tetragonal CaLu2O2F4 (space group I4/mmm, #139); HSE06 hybrid DFT; volume: 13 Å3/atom
cubic intermetallic Na3Tl (space group Pm-3n, #223); r2SCAN meta-GGA; volume: 30 Å3/atom